1. CsK₂InBr₄ (space group I4/mmm), pressurized to 1 GPa: DFT-r2SCAN hole effective mass mh* harmonically averaged over directions 0.449 m_0
2. C₁₆H₂₄B₂P₂ (space group P1̄), pressurized to 2 GPa: rVV10 hole effective mass mh* harmonically averaged over directions 1.548 m_0